Formula, Symmetry, Theory, Remark, Magnetic moment [μB/atom]
AlNbMoO7, "R3, #146", r²SCAN, -, 0.0
BiRuTcO6, "P-31c, #163", r²SCAN, -, 0.0
AgCdF5, "C2/c, #15", r²SCAN, -, 0.0
Nb2P5, "P21/m, #11", r²SCAN, -, 0.0
NiSiF6, "R-3, #148", r2SCAN+U, -, 0.2
BC8N, "P3m1, #156", r2SCAN+rVV10, -, 0.0
CsBiF4, "P-3m1, #164", r2SCAN+rVV10, -, 0.0
Li4Ca3SnBi2, "I4mm, #107", r2SCAN+rVV10, -, 0.0
Rb2NaTaS4, "Fddd, #70", r²SCAN, -, 0.0
Na3GdBr6, "R-3, #148", r2SCAN+rVV10, the magnetic order is undecided, 0.7
Ag2YScO4, "C2/m, #12", PBE, -, 0.0
CsNiCrCl6, F-43m, PBE, -, 0.6
YAP (YAlO3), -, HSE06, -, 0.0
NaRa2Cd2Bi4, "Cmce, #64", r2SCAN+rVV10, -, 0.0
Co2FeCl6, "Pnnm, #58", r2SCAN+U+rVV10, -, 0.0
Ti2RuAl, "Fm-3m, #225", r²SCAN, the magnetic order is undecided, 0.1